Within HSE06, on the structure from r²SCAN+U, monoclinic Mn2V3O8 in C2/m is found to have an electronic permittivity of 5.22.
Within r²SCAN0, Tl3F5 in Pnma is found to have an electronic permittivity of 3.17, a lowest optical vibration at Γ of 13 cm⁻¹ and a highest vibration at Γ, with the longitudinal shift of 452 cm⁻¹.